DFT results

| Formula | System | Theory | Remark | net Rh atom uptake per ALD cycle at 200 °C [atoms/nm²] |
|---|---|---|---|---|
| rhodium thermal ALD on Rh(111), metal precursor [RhCl(PF₃)₂]2, co-reactant B₂H₆ | doses: 10 Pa for 2 s then 100 Pa for 10 s, with 5 s purges | a mean-field microkinetic model on rev-vdW-DF2 (worse than guessing on published processes) | this model missed its lab check; saturation is unsure, as dense layers rebuild the surface; unlimited, CVD-like growth from an endless supply of gas | 71 |